When a Cu-for-Ti substitution (Cu_Ti) in anatase titanium dioxide (charge -1, spin 1, about D2d symmetry, nucleus: Ti with 6 O at 1.87 to 1.98 Å, 3.74 Å from the atom with the most spin, mean of 4 alike) is calculated with HSE (remark: not checked against measurements), the quadrupole coupling constant eQV_zz/h for titanium-47 is -9.29 MHz and the η is 0.46.